Task: estimate the DFT-r2SCAN result for a Rh_Pt center in orthorhombic AgPtF4 in Fmmm (1 in 4).
Answer: DOS within ~0.4 eV of EF 0.793 states/eV per atom, spin polarisation in the vicinity of the Fermi level -24.32 %, cell spin magnetic moment 3.581 μ_B and maximum local spin moment 1.622 μ_B

Task: estimate the DFT-r2SCAN result for tetragonal SnAg2Y2 in P4/mbm.
Answer: volume per atom 24 A^3/atom

Task: estimate the BEEF-vdW result for an As_Sn center (site 2 of 3) in orthorhombic Sn4Ir3RhCa2 in C222 (1 in 12) (remark: doubtful: it includes the strain energy of another functional's geometry).
Answer: ΔE_sub 0.0 eV

Q: What does DFT-HSE06 give for a (10-10)-oriented hexagonal CuMgSb surface in P63mc (15.0 Å film)?
A: The DOS within ~0.2 eV of EF is 0.114 states/eV per atom.

Task: estimate the DFT-HSE06 result for Cd substituting for Zn in Ti2ZnSb3 in P-4m2 (1 in 4).
Answer: DOS within ~0.4 eV of EF 0.477 states/eV per atom

Task: estimate the optPBE-vdW result for a (11-20)-oriented trigonal In5AgNi2Pd2 surface in P3m1 (4.4 Å film) (remark: doubtful: it includes the strain energy of another functional's geometry).
Answer: surface energy per unit area 0.8 J m⁻²

Task: estimate the rev-vdW-DF2 result for a (100)-oriented tetragonal PtHfSr surface in P4/nmm (11.7 Å film) (remark: doubtful: it includes the strain energy of another functional's geometry).
Answer: surface energy per unit area 1.3 J m⁻²

Task: estimate the mBEEF result for a Ti_Hf[0] center (site 1 of 3) in hexagonal TiHf5N6 in P-6m2 (48-atom cell).
Answer: DOS within ~0.4 eV of EF 0.260 states/eV per atom

Q: What does MVS give for the (110) surface of MgFeIr2 in Fm-3m (4.3 Å film) (remark: doubtful)?
A: The electron work function is 4.1 eV.

Q: What does optB88-vdW give for a V_Pt[0] center (site 4 of 4) in tetragonal Pt9Ti2Zr in P4/mmm (24-atom cell, from the pure elements) (remark: doubtful: it includes the strain energy of another functional's geometry)?
A: The formation energy E_f is 1.8 eV.

Task: estimate the DFT-r2SCAN result for a (100)-oriented tetragonal AlAgMg2Se4 surface in I-42m (8.9 Å film).
Answer: E_vac − E_VBM 6.1 eV

Q: What does OFR2 give for tetragonal SnHf8 in I4/mmm (remark: doubtful: it includes the strain energy of another functional's geometry)?
A: The heat of formation is -0.1 eV per atom.

Q: What does vdW-DF3-opt1 give for orthorhombic NbTaC in Pmc21?
A: The volume per atom is 14 A^3/atom.

Q: What does DFT-HSE06 give for a (110)-oriented tetragonal Zn3NbTi2 surface in P4/mmm (7.9 Å film)?
A: The computed band gap is 0.0 eV.

Q: What does rVV10 give for a Br_Se center (site 2 of 5) in trigonal Pt5SSe5Te4 in P3m1 (1 in 15)?
A: The DOS within ~0.4 eV of EF is 0.384 states/eV per atom.

Task: estimate the DFT-r2SCAN result for a V_As[0] center in rhombohedral La2AsSe in R-3m (28-atom cell).
Answer: DOS within ~0.4 eV of EF 0.476 states/eV per atom

Q: What does DFT-r2SCAN give for tetragonal Co3Ti2Sc in P4/mmm?
A: The DOS within ~0.4 eV of EF is 0.442 states/eV per atom, the spin polarisation in the vicinity of the Fermi level is 64.94 % and the maximum local spin moment is 1.333 μ_B.

Q: What does rVV10 give for a P_Sb center (site 2 of 3) in triclinic BiSb3Se4Te2 in P1 (1 in 9)?
A: The ΔE_sub is 0.8 eV.

Q: What does DFT-r2SCAN give for a (110)-oriented tetragonal Mg2SeTe surface in P4/mmm (14.3 Å film)?
A: The E_vac − E_VBM is 5.4 eV.

Q: What does HISS give for trigonal PtSn2S2Se4 in P3m1?
A: The computed largest energy gap near the Fermi level is 0.998 eV and the computed HOMO-LUMO energy gap ΔEHL is 0.998 eV.

Q: What does optB88-vdW give for the (100) surface of Pd2Ni in I4/mmm (6.8 Å film)?
A: The DOS within ~0.2 eV of EF is 1.709 states/eV per atom, the spin polarisation in the vicinity of the Fermi level is -73.62 % and the maximum local spin moment is 0.956 μ_B.

Task: estimate the DFT-PBEsol result for a neutral Sn vacancy (site 5 of 5) in La3ScSn12 in P4/mmm (32-atom cell).
Answer: DOS within ~0.4 eV of EF 0.562 states/eV per atom

Task: estimate the GFN1-xTB (tight binding) result for a C_Ge center in orthorhombic GeSi11 in C222 (1 in 4).
Answer: computed largest energy gap near the Fermi level 0.453 eV and computed HOMO-LUMO energy gap ΔEHL 0.453 eV

Q: What does DFT-r2SCAN give for a Bi_Nb center in ferroelectric NbLiO3 in R3c (1 in 8)?
A: The lattice parameter a is 5.157 Å, the lattice parameter c is 13.94 Å, the average bond length at the dopant site (6 nearest neighbors) is 2.093 Å and the ΔV/V (per-atom volumes) is 1.129 %.